DFT results

compound  symmetry  system  functional  result  experiment
VW3Ge2Si6  C2/m  (100) surface, 11.8 Å film  r²SCAN  theoretical electronic band gap 0.0 eV  -
ordered Ge₀.₂Si₀.₈(100) slab  C2/m  5.6 Å film, hydrogen-capped  GGA-PBE  theoretical minimum direct band gap 1.852 eV  -
NiFeP₄(110) slab  P2/m  5.0 Å film  PET-OMat-S (machine-learned potential)  specific surface energy 0.7 J m⁻²  -
stishovite (SiO₂)  P4₂/mnm  (110) slab, 11.8 Å film  GGA-PBEsol  electron affinity (EA) 4.1 eV  SiO2 (amorphous): electron affinity 0.9 eV (298 K)